At the DFT (r2SCAN) level, the neutral aluminum vacancy (V<sub>Al</sub>) in a sheet of MgAl<sub>2</sub>H<sub>8</sub> (44-atom cell) shows a cell spin magnetic moment of 3 Bohr magnetons and a max. atomic spin moment m<sub>s</sub> of 0.685 Bohr magnetons.